We ran DD-PBE0 on HSE06 geometries on the complex formed by a niobium-for-hafnium substitution and an oxygen self-interstitial in monoclinic HfO2 (charge 0, spin 1/2, about C1 symmetry, nucleus: Hf with 7 O at 2.05 to 2.26 Å, 3.12 Å from the atom with the most spin) (remark: this charge is never the stable one; the isotropic part lacks core polarization) and found that its A_iso(¹⁷⁷Hf) is -10.3 MHz and its ¹⁷⁷Hf anisotropic hyperfine parameter b (A∥ = a + 2b) is -0.37 MHz.
When a cobalt-for-hafnium substitution in HfO4Zr (Pc) (polar orthorhombic phase, Hf and Zr in alternate (001) planes, charge -1, spin 2, about C1 symmetry, nucleus: Hf with 7 O at 2.02 to 2.31 Å, 3.7 Å from the atom with the most spin) is calculated with PBEsol on HSE06 geometries (remark: hardly checked against measurements for such a metal; the isotropic part lacks core polarization), the A_iso(¹⁷⁷Hf) is 2.66 MHz and the ¹⁷⁷Hf anisotropic hyperfine parameter b (A∥ = a + 2b) is 0.52 MHz.
We ran PBEsol on HSE06 geometries on a vanadium-for-hafnium substitution in hafnon (HfO4Si) (charge 0, spin 1/2, about D2d symmetry, nucleus: Hf with 8 O at 2.11 to 2.27 Å, 3.58 Å from the atom with the most spin, mean of 4 alike) (remark: hardly checked against measurements for such a metal; the isotropic part lacks core polarization) and found that its A_iso(¹⁷⁷Hf) is 0.67 MHz and its ¹⁷⁷Hf anisotropic hyperfine parameter b (A∥ = a + 2b) is -0.15 MHz.
When the complex formed by a hafnium-for-lanthanum substitution and a zirconium-for-lanthanum substitution in hexagonal La2O3 (P-3m1) (charge +1, spin 1/2, about Cs symmetry, nucleus: Hf with 6 O at 2.12 to 2.14 Å, part of the defect, 4.0 Å from the atom with the most spin) is calculated with DD-PBE0 on HSE06 geometries (remark: this charge is never the stable one; the isotropic part lacks core polarization), the A_iso(¹⁷⁷Hf) is 17.9 MHz and the ¹⁷⁷Hf anisotropic hyperfine parameter b (A∥ = a + 2b) is 0.58 MHz.